Calculated properties

* monoclinic intermetallic CsRbCdSn (P2_1/m, no. 11): r2SCAN meta-GGA energy separation between the two highest valence bands 0.29 eV